TiRuTe in F$\bar{4}$3m, #216 | r2SCAN meta-GGA | volume per atom 19 Å³ per atom
CoPt$_7$Ni$_6$ in C2/m, #12, +1% uniaxial strain along [001] | EAM (force field) | volume per atom 13 Å³ per atom